First-principles data

LiTlCaO₃ [Imm2]
functional: r2SCAN
density: 6.52 g/cm³